Computed values

Compound & Case & Functional & Remark & Minimum E_seg with respect to an equivalent bulk RuAl site (negative if bound) [eV] \\
\hline
RuAl (CsCl-type) Σ9[1-10](221) STGB with Co on Ru sites & solute coverage of 1.25 nm⁻² & DFT-PBEsol & not checked against measurements; the functionals disagree on the sign & 0.26 \\